Pd5Ge (space group R32)
functional: HSE06
E_f: -0.3 eV per atom

Zn2HgCdTe4 (space group Cm)
functional: r²SCAN
remark: without LO-TO splitting
ω_max(Γ): 175 cm^-1